Computed values

r2SCAN+D3(BJ)-ATM+SOC gives TaMo$_5$ [P-3m1, #164] a density of states within about 0.2 eV of the Fermi energy of 0.497 states/eV per atom.